Calculated properties

According to GGA-PBEsol, a substitutional hydrogen dopant in c-Si (+1 charge state, H relaxes to an interstitial-like position next to the vacated site) (remark: from a small supercell, whose images affect the defect strongly; rough, as an atom is too loosely held to be harmonic; sensitive to a small gap between the defect's levels) has a longitudinal spring constant between hydrogen and its nearest silicon atom among the neighbors of its relaxed and initial positions of 14.1 eV/Å², a stretching constant k(H–Si) for the 2nd–4th nearest Si among atoms neighboring H or its starting site of 0.0 eV/Å² and a H–Si stretching force constant for the 5th to 7th nearest Si among the neighbors of H and of its initial site of 0.4 eV/Å². According to GGA-PBEsol, a hydrogen interstitial defect in zincblende GeSi (ordered structure, +1 charge state) (remark: rough, as an atom is too loosely held to be harmonic) has a bond-stretching force constant k between H and its nearest Si neighbor of 7.4 eV/Å², a bond-stretching force constant k between H and its nearest Ge neighbor of 4.1 eV/Å², a radial force constant kr between H and each of the 2nd to 4th closest neighbouring Ge atoms of 0.5 eV/Å² and a radial force constant kr between H and each of the 2nd to 4th closest neighbouring Si atoms of 0.5 eV/Å².